With r2SCAN, we obtain for monoclinic AgBiO$_2$ (P2$_1$/m, #11) a formation energy of -0.80 eV/atom.
With r2SCAN, we obtain for rhombohedral nickel trifluoride (R$\bar{3}$c, #167) a formation energy of -1.94 eV/atom.
Calculations on monoclinic Na$_2$MgNiF$_6$ (Pc, #7) with r²SCAN+U yield a formation energy of -3.05 eV/atom.
Calculations on triclinic SbAsP$_2$Se$_6$ (P1, #1) with vdW-DF-cx yield a formation energy of -0.08 eV/atom.